Calculated properties

With DFT-LDA, we obtain for B1 MgO in which 1 Mg atoms are replaced by Li and 1 O atoms by F, in 16 formula units (lowest-energy configuration found, zero stress, space group I4mm, pseudocubic axes with a ≤ b ≤ c) (remark: not checked against measurements; includes local shifts around the defects) an average polar displacement of Mg along a of 0.006 angstrom, a site-averaged Mg polar displacement δ_b of 0.000 angstrom, a mean polar off-centring of magnesium along the c axis of 0.000 angstrom and an ionic polarization calculated from formal charges of 0.5 μC/cm2.